{"compound": "ordered Hf0.5Zr0.5O2", "space_group": "Pc", "system": "nearest-neighbor O_i–Ta_Hf pair, polar orthorhombic phase, Hf and Zr in alternate (001) planes, charge -2, spin 1/2, about C1 symmetry, nucleus: Zr with 7 O at 2.03 to 2.30 Å, 3.42 Å from the atom with the most spin", "method": "DFT-HSE06", "remark": "hardly checked against measurements for such a metal; the isotropic part is numerically unsure by about 3 MHz; the isotropic part lacks core polarization", "⁹¹Zr principal hyperfine coupling constant of smallest magnitude [MHz]": -2.60, "⁹¹Zr principal hyperfine coupling constant of intermediate magnitude [MHz]": -3.67, "A(⁹¹Zr) principal value (largest in magnitude) [MHz]": -4.05}
{"compound": "m-ZrO2", "system": "nearest-neighbor O_i–Ge_Zr pair, charge +1, spin 1/2, about C1 symmetry, nucleus: Zr with 8 O at 2.07 to 2.83 Å, 2.21 Å from the atom with the most spin", "method": "DFT-HSE06", "remark": "the isotropic part is numerically unsure by about 3 MHz; the isotropic part lacks core polarization", "⁹¹Zr principal hyperfine coupling constant of smallest magnitude [MHz]": 0.52, "⁹¹Zr principal hyperfine coupling constant of intermediate magnitude [MHz]": 0.79, "A(⁹¹Zr) principal value (largest in magnitude) [MHz]": -3.24}